* hydroxylated monoclinic HfO2(-111), with 2.3 terminal OH and 2.3 bridging OH per nm², band of the symmetric C-H stretch of CH3 bonded to C (mixed with the symmetric C-H stretch of CH2 bonded to two C; one mode per cell) at the reacting site after the step O-H* + Si(nPr)Cl3 → O-Si(nPr)Cl2* + HCl, 1.3 nm² cell: rev-vdW-DF2 (remark: such values missed their lab check in r2SCAN+rVV10; the product may have lower forms) harmonic wavenumber 2929 cm-1
* α-cristobalite SiO2(101) with 4.9 single silanols per nm², band of the O-H stretch of OH bonded to Si (one mode per cell) at the reacting site before the step B-O-H* + Hf(NMe2)4 → B-O-Hf(NMe2)3* + HNMe2 (earlier: BCl3 binds at O-H and loses Cl as HCl, then H2O replaces the grafted group's Cl with OH, releasing HCl (twice)), 1.6 nm² cell: rev-vdW-DF2 mean length of the stretching bonds 0.976 Å